DFT results

compound; space group; case; method; remark; result
HfO2; Pca21; Ti on Hf's site next to a vacancy of O, in its lowest form at each charge; HSE; "the supercell may bias an open shell's anisotropy; not checked against measurements"; "lowest diagonal component of the elastic dipole tensor in its principal axes, for charge state +1 and a Fermi level at the valence band edge (positive if it swells the crystal) -9.7 eV; elastic dipole tensor, middle principal component, q = +1, EF at VBM, positive if the defect expands the lattice -3.6 eV; P_max(q = +1, EF = E_VBM), largest eigenvalue of the elastic dipole tensor (positive = expansion) 2.6 eV"
Ru(0001) with 1.0 F per nm² on its terrace; -; etch step *RuF3 + *F → RuF4(g) (the Ru is an adatom, and takes F from the terrace), 1.01 nm² cell; rev-vdW-DF2//r2SCAN+rVV10; "not checked against measurements; a structure isn't fully relaxed"; "surface reaction energy before product desorption 0.56 eV; reaction energy to the adsorbed product in its lowest form found 0.54 eV"
amorphous SiO2 with 4.1 OH per nm²; -; "reaction O-H* + HfI4 → O-HfI3* + HI at a full inhibitor layer of butylphosphonic acid (bound by BuPO3H2 + OH* → PC4H10O3* + H2O; 3.4 per nm²), 1.45 nm² cell"; r2SCAN+rVV10; "not checked against measurements; one patch of a glass that a learned potential made; the separated products may be too high; the slab has a lower form"; ΔE, separated reactants → separated products 0.35 eV
interstitial H in amorphous InGaZnO4 (cooled at 3 K/ps); -; mean over sites, Fermi level at the conduction band minimum, against ½H2; HISS; "a learned potential made the glass; not checked against measurements; some of its traps are shallow in r2SCAN, and may ionise in a larger cell"; defect formation energy E^f[X^q] for q = -1 0.56 eV
individual Zr atom on an uncovered TiN(100) substrate; -; -; r2SCAN+rVV10; the program warned about an electronic state; "shortest distance to an N atom at the most stable adsorption site 2.02 Å; had at the global-minimum site (zero at the clean surface's outermost atom) 2.00 Å; q_Bader at the most stable adsorption site 0.41 e; adatom spin moment magnitude (Hirshfeld) at the preferred adsorption site 0.91 μ_B"
TiCu4; Pnma; r2SCAN structure, axes b < a < c; HSE; -; "ballistic-limit conductance per cross-sectional area, current crossing the (001) plane 0.458 ×10¹⁵ S/m²; ballistic-limit conductance per cross-sectional area, current crossing the (100) plane 0.419 ×10¹⁵ S/m²; ballistic-limit conductance per cross-sectional area, current crossing the (010) plane 0.507 ×10¹⁵ S/m²; ballistic-limit conductance per cross-sectional area, current crossing the (110) plane 0.462 ×10¹⁵ S/m²; ballistic-limit conductance per cross-sectional area, current crossing the (101) plane 0.415 ×10¹⁵ S/m²; ballistic-limit conductance per cross-sectional area, current crossing the (011) plane 0.492 ×10¹⁵ S/m²"
Ga2O3; C2/m; β-gallia-type structure, axes b < c < a, β = 104°, in tension along [101], other stresses relaxed; r²SCAN; -; "energy relative to the unstrained structure at 10.9% tensile strain 48.1 meV atom⁻¹; energy relative to the unstrained structure at 11.7% tensile strain 54.3 meV atom⁻¹; energy relative to the unstrained structure at 12.5% tensile strain 60.4 meV atom⁻¹"
orthorhombic Ti-Ni-Cu compound TiNi₂Cu; Pmmn; (110)-oriented top face, current direction [001], single-crystalline, specularity p = 0, a axis shorter than b; r2SCAN + a Boltzmann size-effect model; "not checked against measurements; its bulk resistivity comes from a calculation that missed its lab check"; "295 K resistivity of a square nanowire, 5 nm × 5 nm cross-section 85.5 uOhm cm; 295 K resistivity of a square nanowire, 10 nm × 10 nm cross-section 55.9 uOhm cm; 295 K resistivity of a square nanowire, 20 nm × 20 nm cross-section 41.2 uOhm cm"
diamond cubic silicon; Fd3̄m; N_Si–Au_Si, charge +1, spin 1/2, about C1 symmetry, nucleus: Si with 3 Si at 2.33 to 2.36 Å and 1 Au at 2.42 Å, with the most spin; HSE; -; "spin-up minus spin-down electron count in the atom's Voronoi cell 0.205 electrons; s contribution to the site's PAW-sphere spin magnetisation 0.009 electrons; local p-channel spin population (PAW-sphere projection) 0.081 electrons; d-orbital spin population in the atom's PAW sphere 0.001 electrons"
Mo(CH2CHCH2)Cp(CO)2 adsorbed on Mo(321); -; -; r2SCAN+rVV10//rev-vdW-DF2; "the same calculation in rev-vdW-DF2 missed its lab check; some starts fell apart, so it may be short-lived"; "adsorption energy, with more negative values meaning stronger binding -6.36 eV; formation energy relative to Mo(s), CH₄(g), H₂O(g) and H₂(g) 7.75 eV"
reaction Ti(CH₃)Cl₃(g) + SiH₄(g) → Ti(SiH₃)Cl₃(g) + CH₄(g); -; -; transition-state theory with Eckart tunneling on ωB97M-V//ωB97X-D3(BJ); not checked against measurements; "log10 of the per-collision reaction probability at 100 °C in the high-pressure limit -21.3; log10 of the per-collision reaction probability at 200 °C in the high-pressure limit -17.7; log10 of the per-collision reaction probability at 300 °C in the high-pressure limit -15.3; log10 of the per-collision reaction probability at 400 °C in the high-pressure limit -13.5"
AlHF2 adsorbed on Al/Co-terminated CoAl(110); -; -; optB88-vdW//rev-vdW-DF2; the same calculation in rev-vdW-DF2 missed its lab check on binding energies; "harmonic free energy of adsorption at 10 Pa and 200 °C -1.32 eV; harmonic free energy of adsorption at 10 Pa and 300 °C -1.07 eV; harmonic free energy of adsorption at 10 Pa and 400 °C -0.81 eV"
elementary step SiClN(C(CH₃)(NCH₃))(CH₃)* → SiCl* + Me-amd* on the silicon-terminated (111) surface of NiSi₂; -; Me-amd: N,N'-dimethylacetamidinate; r2SCAN+rVV10//rev-vdW-DF2; the same calculation in rev-vdW-DF2 missed its lab check; Ea from the adsorbed reactant 1.01 eV
gas-phase reaction In(NEtMe)3 + NH3 → In(NH2)(NEtMe)2 + HNEtMe; -; -; PBE0-D3(BJ); "not checked against measurements; the saddle lies below the separated products; the reactants first form a complex; the barrier from the reactants' complex may be much higher"; "Δ‡H (one step, 298 K, from separated reactants) -38.5 kJ mol⁻¹; activation entropy at 298 K and 1 bar for a single step, relative to separated reactants -162 J/(mol K)"